Calculated properties

formula & case & functional & remark & result \\
\hline
3/4-ML F-covered GaN(0001) (ML = one F per top Ga) & ligand transfer F* + SiCl2(CH3)2 → Cl* + SiFCl(CH3)2, which hands Cl to a top Ga atom (originally bonded to 3 N and 3 F), 1.40 nm² cell & ωB97M-V//r²SCAN+rVV10 & not checked against measurements; the polar slab has an unscreened field & ΔE_rxn (separated reactants → separated products, lowest-energy surface configuration found) -0.92 eV \\
the reaction SiH4* + F* → SiH3* + HF* on Si-terminated Mo5Si3(110) & - & rev-vdW-DF2 & not checked against measurements & reaction energy with each species adsorbed separately 0.76 eV \\
Si0.5Ge0.5(100)-(2×1), with one Cl on each dimer atom & etch step (*Ge)(*Si)GeCl2 + H(g) → (*Si)GeHCl2 + *Ge• (H• breaking the Ge-Ge back bond; once the site has reacted with 1 Cl2), at a site with one Ge that starts bonded to Cl at 2.18, Cl at 2.27, Si at 2.44 and Ge at 2.52 Å, whose 2.52 Å bond breaks, 1.22 nm² cell & RPBE//r²SCAN+rVV10 & not checked against measurements; includes the strain of a crowded layer; one random arrangement of the alloy; other bonds change too & reaction energy ΔEr (product relative to isolated reactants) -1.41 eV \\
otherwise clean GaP(110) & reaction H* + H* → H2(g) (recombinative desorption) at two top atoms that face each other across a trough (Ga-H and P-H), 1.25 nm² cell & RPBE//r²SCAN+rVV10 & not checked against measurements; a state may be no true minimum & ΔEr to the adsorbed state, before desorption -0.11 eV; energy cost of releasing the product molecule from the surface into the gas phase -0.05 eV \\
reaction AlH(Cp)* → Al(Cp)* + H* on Al-terminated NiAl(100) & - & optB88-vdW//rev-vdW-DF2 & this method puts whole depositions too far uphill; an adsorbate's ring lies on the surface, and has nearly left its metal & reaction energy with each species adsorbed separately 0.02 eV \\
formation of CH3CH(CH3)CH3* and RuCl(CO)3* from Ru(CH3CH(CH2)CH3)Cl(CO)3* and H* on the Al/Ru-terminated (110) facet of RuAl & - & optB88-vdW//rev-vdW-DF2 & this method puts whole depositions too far uphill; a ligand is bound by another atom than usual & reaction energy with each species adsorbed separately -0.24 eV \\
reaction AlH(CH3)2* → AlH(CH3)* + CH3* on Al-terminated θ-CuAl2(001) precovered with 3.8 (Cp) per nm² & 1.83 nm² cell & rev-vdW-DF2 & this method puts whole depositions too far uphill; the surface itself rearranges; an adsorbed state may be short-lived; the search may have missed a lower arrangement of the layer & reaction energy with each species adsorbed separately 0.90 eV \\
MoOCl(ads) → MoCl(ads) + O(ads) on tetragonal MoSi2(110) (Mo/Si termination) & - & rev-vdW-DF2 & this method puts whole depositions too far uphill & reaction energy with each species adsorbed separately 0.77 eV \\
reaction N2H4* → 2 NH2* on Ru(0001) precovered with 1.9 chd per nm² & 1.59 nm² cell, chd: 1,3-cyclohexadiene & r²SCAN+rVV10//rev-vdW-DF2 & not checked against measurements & reaction energy with each species adsorbed separately -2.01 eV \\
otherwise clean InP(110) & reaction C2H5* + H* → C2H6(g) (recombinative desorption) at two top atoms that face each other across a trough (In-C2H5 and P-H), 1.47 nm² cell & r²SCAN+rVV10 & not checked against measurements & reaction energy including product desorption -0.48 eV; energy of reaction to the adsorbed products (desorption not included) -0.78 eV; E_des (product) 0.29 eV \\
dissociation of adsorbed CH2CCC to adsorbed CHCCC and H on Sc/Si-terminated ScSi(010) (unit cell with c < a < b) & - & rev-vdW-DF2 & not checked against measurements & reaction energy with each species adsorbed separately 0.41 eV \\
reaction cyclo[CCHCHCHCHCHCHCH]* → CHCHCHCHCHCCHCH* on Al/Cu-terminated η2-CuAl(001) (axes b < c < a) & - & RPBE//rev-vdW-DF2 & not checked against measurements & reaction energy with each species adsorbed separately 0.28 eV \\
amorphous SiO2 (OH/Si = 1/6, modeled as Si36O75H6) & reaction Si-OH + CH3OH → Si-OCH3 + H2O of one molecule with one Si-OH bond, at one 1.61 Å bond picked as typical, with the attacked Si bonded to 4 O, and the leaving O to 1 H and 1 Si at an angle of 122° to the bond & PBE0-D3(BJ) on r²SCAN+rVV10 geometries & the same calculation in r2SCAN+rVV10 missed its lab check on reaction energies; the glass is a bond-switching model & E_products − E_reactants (free molecule and empty glass as reactants, byproduct removed to the gas phase) 0.07 eV \\
reaction H2* → 2 H* on Al/Sc-terminated Al3Sc(111) precovered with 8.6 Cl per nm² & 1.16 nm² cell & r²SCAN+rVV10//rev-vdW-DF2 & not checked against measurements & reaction energy with each species adsorbed separately -0.72 eV \\
α-cristobalite SiO2(101) with 4.9 single silanols per nm² & reaction O-Zr(NEtMe)3* + N2H4 → O-Zr(NEtMe)2(NHNH2)* + HNEtMe (co-reactant's ligand exchange; following O-H* + Zr(NEtMe)4 → O-Zr(NEtMe)3* + HNEtMe; the grafted Zr is bonded to one O and one OH of the surface), 1.63 nm² cell & HSE06-D3(BJ)//r²SCAN+rVV10 & not checked against measurements; other bonds change too & overall reaction energy ΔE (isolated reactants → isolated products) -1.34 eV; energy of the adsorbed products relative to the separated reactants, prior to desorption -1.22 eV \\
Ge(111) with a full layer of H, one on each top Ge atom & etch step (*Ge)3GeCl + Cl(g) → (*Ge)2GeCl2 + *Ge• (Cl• breaking the Ge-Ge back bond), 1.25 nm² cell & rev-vdW-DF2//r²SCAN+rVV10 & not checked against measurements; its electronic state is in doubt; without the halogen atom's spin-orbit coupling & ΔE_rxn (separated reactants → product, most favourable site found) -1.34 eV \\
reaction Ir(EtCp)* → Ir(cyclo[C(CH2CH2)CHCHCHCH])* + H* on Ir(100) & - & rev-vdW-DF2 & this method puts whole depositions too far uphill; an adsorbate's ring lies on the surface, and has nearly left its metal & reaction energy with each species adsorbed separately -0.51 eV \\
the reaction N2H4* → 2 NH2* on Rh(211) precovered with 5.6 Cl per nm² & 1.07 nm² cell & r²SCAN+rVV10//rev-vdW-DF2 & not checked against measurements; the slab's lower magnetic state isn't used & reaction energy with each species adsorbed separately -1.13 eV \\
reaction HfH(cyclo[CCHCHCHCH])(Cp)* → Hf(cyclo[CCHCHCHCH])(Cp)* + H* on Hf/N-terminated HfN(100) & - & optB88-vdW//rev-vdW-DF2 & this method puts whole depositions too far uphill & reaction energy with each species adsorbed separately 0.65 eV \\
bare Co(0001) & reaction ZnEt2 → ZnEt* + Et* (dissociative adsorption), 0.84 nm² cell & RPBE//r²SCAN+rVV10 & not checked against measurements & ΔE_rxn from the separated reactants to the product -0.56 eV \\
bare TiN(100) & etch step *NH2 + *NH → *N + NH3(g) (NH3 forming from NH2 and a neighbouring NH; once the site has reacted with 3 HBr), 1.16 nm² cell & r²SCAN+rVV10 & not checked against measurements; its electronic state is in doubt; the initial surface may have a lower form; the reference surface relaxed to a lower form & ΔE_rxn before desorption of the products -1.08 eV \\
the reaction PtF* + H* → Pt* + HF* on Pt(111) & - & r²SCAN+rVV10//rev-vdW-DF2 & this method puts whole depositions too far uphill & reaction energy with each species adsorbed separately 0.52 eV \\
reaction Ni(CH2CHCH)* → Ni* + CH2CHCH* on Ni-terminated δ-Ni2Si(100) (axes b < a < c) precovered with 8.6 SiCl per nm² & 1.05 nm² cell & r²SCAN+rVV10//rev-vdW-DF2 & this method puts whole depositions too far uphill; the layer rearranges into a higher form than its reference, and a lower one may exist; the layer rearranges into a lower form than its reference; the surface itself rearranges; the layer has a lower arrangement that the search missed & reaction energy with each species adsorbed separately 1.34 eV \\
reaction Al(C2H5)2(dmap)* → Al(C2H5)(dmap)* + C2H5* on Al-terminated Ni2Al3(10-11) & dmap: 1-dimethylamino-2-propoxide & rev-vdW-DF2 & this method puts whole depositions too far uphill & reaction energy with each species adsorbed separately -0.62 eV \\
hydrogen-covered germanium (001) 2×1 surface & reaction H(g) + H* → H2(g) (abstraction by a radical) at a surface Sn atom next to Ge, 2.56 nm² cell & HSE06-D3(BJ)//r²SCAN+rVV10 with a CCSD(T) cluster correction & not checked against measurements & reaction energy ΔE, separated reactants → separated products -1.77 eV; ΔE_rxn from the separated reactants to the adsorbed products, prior to desorption -1.79 eV; E_des (product) 0.02 eV \\
diamond (111) face with all other surface sites capped by H atoms & reaction SiH2(g) → SiH2* (addition to dangling bonds; one Si atom bonds to the bare site) at a bare C atom, a neighbouring C bears H, 0.88 nm² cell & ωB97M-V//r²SCAN+rVV10 with a CCSD(T) cluster correction & not checked against measurements; a structure isn't fully relaxed & ΔE_rxn from the separated reactants to the product -2.65 eV \\
(110)-oriented silicon in which every top surface atom carries one H atom & etch step (*Si)(*SiH)SiBr2 → the surface without it + SiBr2(g) (SiBr2 leaving; once the site has reacted with 1 HBr), 1.25 nm² cell & r²SCAN+rVV10 & this method missed its lab check on desorption & energy change on reaction to the separated products 1.21 eV; energy required to desorb the volatile reaction product 0.46 eV \\
fluorine-doped silicate glass (SiOF) with 7 at% F (Si36F8O68 supercell) & reaction Si-F + H2S → Si-SH + HF of one molecule with one Si-F bond, at one 1.58 Å bond picked as typical, with the attacked Si bonded to F at 1.58, O at 1.60, O at 1.62 and O at 1.62 Å, and the leaving F to 1 Si & rev-vdW-DF2 on r²SCAN+rVV10 geometries & the same calculation in r2SCAN+rVV10 missed its lab check on reaction energies; the glass is a bond-switching model & E_products − E_reactants (free molecule and empty glass as reactants, byproduct removed to the gas phase) 0.94 eV \\
amorphous Zr2Al2O7 & reaction Zr-O + HCl → Zr-Cl + H-O of one molecule with one Zr-O bond, at one 2.32 Å bond picked as typical, with the attacked Zr bonded to 8 O, and the leaving O to 2 Al and 2 Zr at angles of 95°, 97° and 107° to the bond & PBE0-D3(BJ) on r²SCAN+rVV10 geometries & the same calculation in r2SCAN+rVV10 missed its lab check on reaction energies; a learned potential made the glass; other bonds change too; the search is unsure in glasses with a metal; the molecule falls apart with no barrier; the attacked bond doesn't fully break & energy of reaction from the separated gas molecule and glass, negative when energetically favored 1.62 eV \\
amorphous Si2N2O network & reaction Si-N + CH3OH → Si-OCH3 + H-N of one molecule with one Si-N bond, at one 1.69 Å bond picked as typical, with the attacked Si bonded to 1 O and 3 N, and the leaving N to 3 Si at angles of 90° and 156° to the bond & r²SCAN+rVV10 & this method missed its lab check on reaction energies; a learned potential made the glass; other bonds change too; the attacked bond doesn't fully break & energy of reaction from the separated gas molecule and glass, negative when energetically favored 2.61 eV \\
dissociation of Si3H8* into SiH3SiHSiH3* and H* on the Si-terminated NbSi2(10-12) surface precovered with 13.7 Si atoms/nm² & 1.53 nm² cell & rev-vdW-DF2 & not checked against measurements; the layer has a lower arrangement that the search missed & reaction energy with each species adsorbed separately -0.95 eV \\
splitting of W(CH3)2(CH)* into co-products W(CH3)(CH)* and CH3* on the (110) face of tungsten & - & RPBE//rev-vdW-DF2 & this method puts whole depositions too far uphill & reaction energy with each species adsorbed separately -0.08 eV \\